{"formula": "Y8Pt8O27(101) slab", "sg": "C2, no. 5", "xc": "DFT-r2SCAN", "surface energy [J/m2]": 1.69}
{"formula": "RbB2AsO6", "sg": "Pna21, no. 33", "case": "temperature: 300", "xc": "DFT-r2SCAN", "lattice thermal conductivity in its best direction at 300 K by the Boltzmann equation in r2SCAN [W/(m K)]": 1.89, "mean lattice thermal conductivity with one isotope of each element at 300 K by the Boltzmann equation in r2SCAN [W/(m K)]": 1.14, "share of the heat-carrying phonons' scattering that is by four-phonon collisions at 300 K by the Boltzmann equation in r2SCAN [%]": 23.0, "free path beyond which half of the heat is carried at 300 K by the Boltzmann equation in r2SCAN [nm]": 2.0, "lattice thermal conductivity along a at 300 K by the Boltzmann equation in r2SCAN [W/(m K)]": 1.09, "lattice thermal conductivity along b at 300 K by the Boltzmann equation in r2SCAN [W/(m K)]": 0.32}
{"formula": "Li2SrPbV2O8", "sg": "P-4, no. 81", "xc": "DFT-r2SCAN", "bulk modulus [GPa]": 64}
{"formula": "KFeSiO4", "sg": "P21, no. 4", "xc": "r2SCAN+U+rVV10", "formation energy [eV/atom]": -2.41}
{"formula": "CaGaN", "sg": "P4/nmm, no. 129", "xc": "r2SCAN, from the optical spectrum", "plasma energy of the free electrons [eV]": 4.22}
{"formula": "KN3H", "sg": "P1, no. 1", "xc": "DFT-HSE06", "calculated band gap [eV]": 4.15}
{"formula": "CaAgI3", "sg": "R-3, no. 148", "xc": "DFT-r2SCAN", "shear modulus [GPa]": 5, "Young's modulus [GPa]": 13}
{"formula": "ScHfIr4BeAl", "sg": "P4/mmm, no. 123", "xc": "DFT-PBEsol", "calculated band gap [eV]": 0.00}
{"formula": "beryllium perrhenate", "sg": "C2/m, no. 12", "xc": "vdW-DF3-opt2", "volume [Å³/atom]": 13.9}
{"formula": "Sn3WO6", "sg": "C2/m", "xc": "DFT-HSE06", "net magnetic moment [μB/atom]": 0.00}
{"formula": "CaZr3S6", "sg": "C2/m, no. 12", "xc": "r2SCAN+rVV10", "net magnetic moment [μB/atom]": 0.00}
{"formula": "Ca2CdSb2", "sg": "Cmc21, no. 36", "xc": "r2SCAN+rVV10", "density [g/cm³]": 4.95, "energy above competing phases [meV/atom]": -36, "cohesive energy [eV/atom]": 3.23}
{"formula": "delafossite YCuO2", "sg": "R-3m", "case": "temperature: 300", "xc": "r2SCAN+U", "lattice thermal conductivity in its best direction at 300 K by the Boltzmann equation in r2SCAN+U [W/(m K)]": 25.34, "mean lattice thermal conductivity with one isotope of each element at 300 K by the Boltzmann equation in r2SCAN+U [W/(m K)]": 21.95, "share of the heat-carrying phonons' scattering that is by four-phonon collisions at 300 K by the Boltzmann equation in r2SCAN+U [%]": 13.5, "free path beyond which half of the heat is carried at 300 K by the Boltzmann equation in r2SCAN+U [nm]": 133.1, "lattice thermal conductivity along c at 300 K by the Boltzmann equation in r2SCAN+U [W/(m K)]": 25.34}
{"formula": "HfTa6Mo5", "sg": "P4/mmm", "xc": "phonons alone in r2SCAN, at 300 K", "mean free path of electrons at 300 K in r2SCAN [nm]": 5.8}
{"formula": "OsBeSi", "sg": "Fdd2", "xc": "r2SCAN with the gap of HSE06, with independent particles", "highest principal refractive index at 1550 nm": 4.24}
{"formula": "Zr5Cl4", "sg": "P-3m1", "xc": "DFT-r2SCAN", "density [g/cm³]": 4.71, "energy above competing phases [meV/atom]": 28, "cohesive energy [eV/atom]": 5.07, "states at Fermi level [per eV per atom]": 0.37}